Computed values

HSE (33% exact exchange) with charged-cell correction gives 10^15 cm⁻³ Ag-doped SnS from growth at 500 °C and anion share 1 an acceptor ionization energy E$_{A}$ of 0.00141 eV.
r²SCAN predicts that the (20$\bar{1}$) monoclinic AcPt$_{2}$Si$_{2}$ surface (space group #12) has a surface energy γ of 1.22 J m⁻².
ΔSCF r2SCAN with transition dipole from the orbitals gives NV⁻ in 3C-SiC with cap Ge+Ge+Ge at (−2, −2, +1.2)% strain a radiative lifetime τ$_{rad}$ of 37.1 ns.
r²SCAN gives Sc2ZrTi2N5 (space group C2/m) a formation energy per atom of -2.02 eV atom⁻¹.